Calculations on a Zn atom (bonded to 4 O; 3.97 Å from the defect) at an O vacancy holding two H (charge +2; as one H on metal and a hydroxyl; the missing O was bonded to 1 In, 1 Ga and 1 Zn; nearest metals Zn at 1.9 Å, Ga at 2.0 Å, In at 2.5 Å, Ga at 2.7 Å and Ga at 3.1 Å) in amorphous InGaZnO4 with r²SCAN (remark: not checked against measurements; a learned potential made the glass; without the cell's charged background, about 0.2 eV higher per unit of positive charge; with the core hole its sign may differ) yield a Zn 1s BE shift (initial state only) vs. mean Zn BE of the defect-free film of 0.07 eV and a defect-induced initial-state shift in the Zn 1s binding energy of the same atom of 0.06 eV.